* orthorhombic V5Ni [Cmmm, No. 65], under 3 GPa pressure: N12 density of states N(E) averaged over approximately EF ± 0.2 eV 1.261 states/eV per atom
* monoclinic AgAl5 [C2/m, No. 12], in the NiAl5 lattice: DFT (LDA) density of states N(E) averaged over approximately EF ± 0.2 eV 0.365 states/eV per atom
* cubic MgScZnSn [F-43m, No. 216]: DFT-r2SCAN density of states N(E) averaged over approximately EF ± 0.2 eV 0.667 states/eV per atom, mean carrier speed at the Fermi energy 5.639 10⁵ m/s, direction-averaged Drude plasma frequency 5.839 eV, directionally averaged resistivity–mean free path product 10.00 10⁻¹⁶ Ω m²
* rhombohedral CoZn5 [R32, No. 155]: HISS density of states N(E) averaged over approximately EF ± 0.2 eV 0.218 states/eV per atom
* Fe3PbGe2 [P-6m2]: AM05 density of states N(E) averaged over approximately EF ± 0.2 eV 0.849 states/eV per atom, degree of spin polarisation around EF -16.43 %, maximum local spin moment 2.182 Bohr magnetons
* tetragonal Ir2CuAl [P4/mmm, No. 123]: DFT-r2SCAN density of states N(E) averaged over approximately EF ± 0.2 eV 0.909 states/eV per atom, mean carrier speed at the Fermi energy 3.183 10⁵ m/s, direction-averaged Drude plasma frequency 5.107 eV, ωp (basal plane) 5.090 eV, unscreened plasma frequency along c 5.141 eV, directionally averaged resistivity–mean free path product 8.122 10⁻¹⁶ Ω m²
* L12 Pt3Sn, under biaxial strain of -2% in the (001) plane: r²SCAN+SOC density of states N(E) averaged over approximately EF ± 0.2 eV 0.283 states/eV per atom, mean carrier speed at the Fermi energy 2.914 10⁵ m/s, strain energy per atom 10.66 meV/atom, ⟨σ∥⟩ (tension positive) -5.575 GPa
* tetragonal CaMgZn2Al [I-4m2, No. 119]: SOGGA density of states N(E) averaged over approximately EF ± 0.2 eV 0.490 states/eV per atom
* Cu3Au-type Pt3Cd: AM05 density of states N(E) averaged over approximately EF ± 0.2 eV 0.962 states/eV per atom
* trigonal Co2Zn2Ge [P-3m1, No. 164], -2.4% strain applied along the [11-20] axis: DFT-PBEsol density of states N(E) averaged over approximately EF ± 0.2 eV 0.622 states/eV per atom, strain energy per atom 4.070 meV/atom, applied uniaxial stress (σ > 0 for tension) -3.967 GPa
* orthorhombic VCrB2 [Amm2, No. 38]: DFT-HSE06 density of states N(E) averaged over approximately EF ± 0.2 eV 0.349 states/eV per atom, mean carrier speed at the Fermi energy 4.961 10⁵ m/s
* La2Rh3Al [R-3m]: DFT-HSE06 density of states N(E) averaged over approximately EF ± 0.2 eV 0.281 states/eV per atom
* TiNbVN3 [Cm]: r²SCAN+SOC density of states N(E) averaged over approximately EF ± 0.2 eV 0.573 states/eV per atom
* hexagonal Zr3RhSi3Ge2 [P-62m, No. 189], in the Zr3RhGa3Ge2 lattice: DFT-r2SCAN density of states N(E) averaged over approximately EF ± 0.2 eV 0.604 states/eV per atom
* tetragonal vanadium diantimonide (VSb2) [I4/mcm, No. 140], under biaxial strain of -2% in the (110) plane: DFT-HSE06 density of states N(E) averaged over approximately EF ± 0.2 eV 0.431 states/eV per atom, strain energy per atom 13.74 meV/atom, ⟨σ∥⟩ (tension positive) -5.902 GPa
* tetragonal YZrC2 [P4/mmm, No. 123]: HISS density of states N(E) averaged over approximately EF ± 0.2 eV 0.395 states/eV per atom, mean carrier speed at the Fermi energy 7.025 10⁵ m/s
* tetragonal In5P2Bi3 [I-4m2, No. 119]: r²SCAN+D3(BJ)-ATM density of states N(E) averaged over approximately EF ± 0.2 eV 0.040 states/eV per atom
* cubic CaTiZnGa [F-43m, No. 216]: TPSS density of states N(E) averaged over approximately EF ± 0.2 eV 0.738 states/eV per atom, mean carrier speed at the Fermi energy 2.473 10⁵ m/s, degree of spin polarisation around EF 34.47 %, maximum local spin moment 0.792 Bohr magnetons
* monoclinic IrIn2 [C2/m, No. 12], under biaxial strain of +1.5% in the (001) plane: DFT-PBEsol density of states N(E) averaged over approximately EF ± 0.2 eV 0.457 states/eV per atom, strain energy per atom 3.901 meV/atom, ⟨σ∥⟩ (tension positive) 1.897 GPa
* tetragonal Nb2MoNi [P4/mmm, No. 123]: r²SCAN-L density of states N(E) averaged over approximately EF ± 0.2 eV 1.012 states/eV per atom, mean carrier speed at the Fermi energy 3.058 10⁵ m/s
* cubic OsPdP [F-43m, No. 216]: DFT-r2SCAN density of states N(E) averaged over approximately EF ± 0.2 eV 0.356 states/eV per atom, mean carrier speed at the Fermi energy 8.504 10⁵ m/s
* orthorhombic TiTaRu2 [Cmcm, No. 63]: DFT-HSE06 (remark: doubtful: the average over energy may be far from the value at the Fermi level itself, and can even change the other way) density of states N(E) averaged over approximately EF ± 0.2 eV 0.585 states/eV per atom
* cubic Ba3Ca [Fm-3m, No. 225]: DFT-PBEsol density of states N(E) averaged over approximately EF ± 0.2 eV 1.637 states/eV per atom, direction-averaged Drude plasma frequency 2.359 eV, directionally averaged resistivity–mean free path product 24.40 10⁻¹⁶ Ω m²
* Nb5Fe [Cmmm], on the lattice of V5Fe: DFT-HSE06 density of states N(E) averaged over approximately EF ± 0.2 eV 0.458 states/eV per atom
* rhombohedral Ba2SiAl [R3m, No. 160], in the Ba2GaAl lattice: DFT-PBEsol density of states N(E) averaged over approximately EF ± 0.2 eV 1.014 states/eV per atom, mean carrier speed at the Fermi energy 3.306 10⁵ m/s, direction-averaged Drude plasma frequency 3.227 eV, ωp (basal plane) 3.689 eV, unscreened plasma frequency along c 2.007 eV, directionally averaged resistivity–mean free path product 18.03 10⁻¹⁶ Ω m²
* tetragonal RuTiAl [I4mm, No. 107], +2.25% shear, axes [110] and [001]: DFT-HSE06 density of states N(E) averaged over approximately EF ± 0.2 eV 0.174 states/eV per atom, degree of spin polarisation around EF 94.66 %, maximum local spin moment 0.691 Bohr magnetons
* hcp barium metal [P63/mmc, No. 194], starting from the Cmcm structure: DFT-r2SCAN density of states N(E) averaged over approximately EF ± 0.2 eV 1.628 states/eV per atom, structural energy difference ΔE relative to the bcc phase 34.62 meV/atom
* tetragonal Hf2Au3Li [P4mm, No. 99]: DFT-PBEsol density of states N(E) averaged over approximately EF ± 0.2 eV 0.536 states/eV per atom, polycrystalline shear modulus in the Voigt-Reuss-Hill approximation 33.17 GPa, Young's modulus (Voigt–Reuss–Hill average) 91.98 GPa, C11 147.6 GPa, C12 137.9 GPa, C13 103.4 GPa
* cubic MgZr3N [Pm-3m, No. 221]: WC density of states N(E) averaged over approximately EF ± 0.2 eV 0.482 states/eV per atom
* monoclinic Co2NiSi3 [C2/m, No. 12]: DFT (LDA) density of states N(E) averaged over approximately EF ± 0.2 eV 0.589 states/eV per atom
* trigonal MgNi3Ag2 [P-3m1, No. 164], in the MgPd3Ag2 lattice: WC density of states N(E) averaged over approximately EF ± 0.2 eV 0.859 states/eV per atom
* tetragonal Sc2IrAg [P4/mmm, No. 123]: DFT-r2SCAN density of states N(E) averaged over approximately EF ± 0.2 eV 0.559 states/eV per atom, mean carrier speed at the Fermi energy 4.163 10⁵ m/s, direction-averaged Drude plasma frequency 4.590 eV, ωp (basal plane) 4.158 eV, unscreened plasma frequency along c 5.351 eV, directionally averaged resistivity–mean free path product 13.10 10⁻¹⁶ Ω m²